Q: What does SevenNet-l3i5 (machine-learned potential) give for Sc2CaTiO6 (R3)?
A: The formation energy from the elements is -3.3 eV atom⁻¹.

Task: estimate the DFT-LDA result for PtCu3As2 (P-4m2).
Answer: formation energy from the elements 0.0 eV atom⁻¹

Q: What does PBE+D3(BJ) give for tin platinum sulfide (SnPt2S6) (P-3m1)?
A: The formation energy from the elements is -0.5 eV atom⁻¹.

Task: estimate the MS2 result for Li2PbSbBi (P4mm).
Answer: formation energy from the elements -0.1 eV atom⁻¹